First-principles data

γ-TiCu in P4/nmm; DFT-LDA; density of states within about 0.2 eV of the Fermi level 0.586 states/eV per atom; mean Fermi velocity 4.087 10⁵ m/s
Na2TaNbO6 in P4/mmm; r2SCAN+rVV10 (remark: doubtful); mean electron mass 0.43 electron masses
MgSn5O6 in Pm, #6, at 5 GPa; TPSS; calculated smallest direct gap 0.930 eV
GeSb2SeTe3 in R3m; PET-MAD-S 1.6 (machine-learned potential); lowest optical phonon at the zone centre (negative if imaginary) -48.79 cm⁻¹